First-principles data

Q: What does vdW-DF3-opt2 give for a slab model of the (0001) surface of Au3Cu (thickness ≈ 12 Å, indexed as {0001} in the underlying hexagonal cell, Pd substituted for the outermost Au)?
A: The WF is 5.39 eV.

Q: What does LDA give for the (101) surface of CuGaAl (space group P4/nmm) (9.9 Å film)?
A: The WF is 4.40 eV.